Calculated properties

We ran r2SCAN+D4 on As3Se4 in C2/m and found that its volume is 23 Å³ per atom.
We ran DFT-r2SCAN on Ti2Mo2ZnC3 in P63/mmc and found that its volume is 12 Å³ per atom.